1. (100)-oriented NiZnGa4 surface (C2/m, no. 12), 6.7 Å thick film: PET-OMat-S (machine-learned potential) surface energy per unit area 0.65 J m⁻²
2. (110)-oriented TaNbC2 surface (P4/mmm, no. 123), 8.9 Å thick film: PET-OMat-S (machine-learned potential) surface energy per unit area 1.15 J m⁻²
3. (100)-oriented Pb2SnSe3 surface (Immm, no. 71), 6.4 Å thick film: DFT (r2SCAN) surface energy per unit area 0.54 J m⁻²
4. (010)-oriented Ca2Si2As3Br3 surface (Cm, no. 8), 6.2 Å thick film: DFT-PBEsol surface energy per unit area 0.04 J m⁻²
5. (10-10)-oriented rhombohedral Ni3C surface, 6.5 Å thick film: PET-OMat-S (machine-learned potential) surface energy per unit area 2.20 J m⁻²
6. (11-20)-oriented PdSe surface (P63/mmc, no. 194), 5.7 Å thick film: DFT (r2SCAN) (remark: doubtful: it includes the strain energy of another functional's geometry) surface energy per unit area 0.56 J m⁻²
7. (100)-oriented TiNiAl2 surface (I4/mmm, no. 139), 6.5 Å thick film: MACE-MPA-0 (machine-learned potential) surface energy per unit area 1.35 J m⁻²
8. (11-20)-oriented hcp Ir surface, 5.5 Å thick film: DFT-PBE surface energy per unit area 2.91 J m⁻²
9. (100)-oriented TiZnTe4 surface (P2/m, no. 10), 17.7 Å thick film: DFT (LDA) (remark: doubtful: it includes the strain energy of another functional's geometry) surface energy per unit area 0.19 J m⁻²
10. (11-20)-oriented ZnSnN2 surface (P3m1, no. 156), 6.8 Å thick film: DFT-PBEsol surface energy per unit area 1.29 J m⁻²
11. (10-10)-oriented wurtzite AlP surface, 10.0 Å thick film: PBE+D3 surface energy per unit area 0.96 J m⁻²
12. (110)-oriented Ta2O5 surface (Cmmm, no. 65), 7.4 Å thick film: SevenNet-0+D3(BJ) (machine-learned potential) surface energy per unit area 0.76 J m⁻²
13. InGa2AsSb2 (P3m1), (11-20) surface, 6.6 Å film: SevenNet-l3i5 (machine-learned potential) surface energy per unit area 0.35 J m⁻²
14. (001)-oriented rock-salt AlN surface, 6.1 Å thick film: DFT-PBEsol surface energy per unit area 1.55 J m⁻²
15. (11-20)-oriented wurtzite AlAs surface (P63mc, no. 186), 12.0 Å thick film: WC (remark: doubtful: it includes the strain energy of another functional's geometry) surface energy per unit area 0.76 J m⁻²
16. (110)-oriented RuRhAl2 surface (P4/mmm, no. 123), 8.4 Å thick film: DFT (LDA) (remark: doubtful: it includes the strain energy of another functional's geometry) surface energy per unit area 2.56 J m⁻²
17. (001)-oriented baddeleyite TiO2 surface, 12.3 Å thick film: DFT (r2SCAN) (remark: doubtful: it includes the strain energy of another functional's geometry) surface energy per unit area 1.03 J m⁻²; vs lab value: TiO2 (rutile, P42/mnm): mean surface energy = 2.2 J/m² (calorimetry)
18. stishovite (SiO2), (100) slab, 14.7 Å thick film: SevenNet-l3i5+D3(BJ) (machine-learned potential) surface energy per unit area 1.55 J m⁻²; vs lab value: SiO2 (amorphous): mean surface energy = 0.27 J/m² (surface enthalpy)
19. (11-20)-oriented RuIr surface (P-6m2, no. 187), 5.5 Å thick film: DFT-PBE surface energy per unit area 3.21 J m⁻²
20. In2AlNSb2 (I-4m2), (100) surface, 8.2 Å film: DFT (r2SCAN) (remark: doubtful: it includes the strain energy of another functional's geometry) surface energy per unit area 0.39 J m⁻²
21. GaP (R-3m), (0001) surface, 19.3 Å film: DFT (LDA) (remark: doubtful: it includes the strain energy of another functional's geometry) surface energy per unit area 1.66 J m⁻²; vs lab value: GaP (F-43m): surface energy = 2.6 J/m² (single crystal, (100) face, indentation bend fracture)
22. (11-20)-oriented TlBiSeTe surface (R3m, no. 160), 6.6 Å thick film: DFT (r2SCAN) (remark: doubtful: it includes the strain energy of another functional's geometry) surface energy per unit area 0.44 J m⁻²
23. YSi2 (P6/mmm), (11-20) surface, 8.1 Å film: PET-MAD-S 1.6 (machine-learned potential) surface energy per unit area 0.71 J m⁻²
24. (001)-oriented GaNbO4 surface (C2/m, no. 12), 18.9 Å thick film: DFT-PBEsol surface energy per unit area 0.68 J m⁻²